InP, phosphorus–indium divacancy (V_P–V_In), charge +1, spin 1/2, about Cs symmetry, nucleus: In with 4 P at 2.54 to 2.57 Å, 2.56 Å from the atom with the most spin | r2SCAN on HSE06 geometries (remark: the isotropic part lacks core polarization; in a test radical the isotropic part was over 25% off the all-electron value) | ¹¹⁵In isotropic hyperfine constant -87.8 MHz | axial component of the ¹¹⁵In hyperfine tensor, (A∥ − a_iso)/2 -1.98 MHz